{"compound": "CoLuC₂", "space_group": "Amm2, No. 38", "system": "r2SCAN structure, axes a < b < c", "method": "LAK + Boltzmann transport with a constant mean free path", "remark": "not checked against measurements", "transverse orbital magnetoresistance Δρ/ρ (averaged over three axes, with field times mean free path at 100 T nm) [%]": 1.1, "transverse orbital magnetoresistance Δρ/ρ (averaged over three axes, with field times mean free path at 1000 T nm) [%]": 35, "longitudinal orbital magnetoresistance Δρ/ρ (averaged over three axes, with field times mean free path at 100 T nm) [%]": 0.46, "longitudinal orbital magnetoresistance Δρ/ρ (averaged over three axes, with field times mean free path at 1000 T nm) [%]": 11}